Computed values

ScCoPdSn in P4/nmm was studied in r2SCAN meta-GGA (remark: the magnetic order is undecided), where its largest local moment equals 1.52 μ_B, its μ_0M_s equals 0.24 T, its unsigned degree of spin polarisation at E_F equals 34 % and its FM stabilisation energy against the most favourable competing order equals 0.0 meV per magnetic atom. Within r2SCAN meta-GGA, cubic BeCo₂O₄ in Fd3̄m is found to have an incompressibility of 247 GPa.